AgZn2AlTe4 (space group I-42m, tetragonal), silver vacancy defect by r2SCAN+rVV10 with HSE06 band edges -> (0/-1) defect level above the top of the valence band 0.05 eV, (0/-1) defect level below the bottom of the conduction band 2.03 eV
HgCdS2 (space group Pna21, orthorhombic), hole trapped by its own lattice distortion by r2SCAN+rVV10 (remark: no self-trapped carrier was found) -> E_ST 0.00 eV
(110)-oriented CsCeSiS4 surface (space group Pnma, orthorhombic), top layer S (out of 3 S), then Cs, 2 S (out of 3 S), Si, CeS, CeS, Si and 3 S by r2SCAN+rVV10 -> E_surf 0.36 J m⁻²
C15H13ClN2O2S (space group P-1, triclinic), hydrogen vacancy defect, Wyck. 2i, x/a = 0.37, y/b = 0.48, z/c = 0.38 by HSE (remark: further charges may be stable) -> (0/-1) defect level above the top of the valence band 1.03 eV, (0/-1) defect level below the bottom of the conduction band 2.03 eV
β-Si3N4 (space group P63/m, hexagonal), defect pair of a carbon-for-nitrogen substitution and a phosphorus-for-silicon substitution by HSE (remark: some electrons of C_N–P_Si(-4) may be the host's own; C_N–P_Si(-4) may not be converged; some electrons of P_Si(-3) may be the host's own) -> E_b (Fermi level at the conduction band minimum, energy released on pairing) -1.22 eV
Hf3GeO8 (space group I-42m), (112) surface, ending in 2 O over O, from the bulk band edges by HSE -> EA 2.21 eV
IrF3 (space group R-3c, rhombohedral), copper at an interstitial site by r2SCAN with HSE06 band edges -> no. of unpaired e⁻ (charge +1) 0.00, no. of unpaired e⁻ (charge 0) 1
(001)-oriented C26H36Cd2N2S6 surface (space group P-1, triclinic), top layer H, then CH4 (out of CdCH6), C (out of CS) and CNH2, from the bulk band edges by HSE -> VBM depth below vacuum 4.28 eV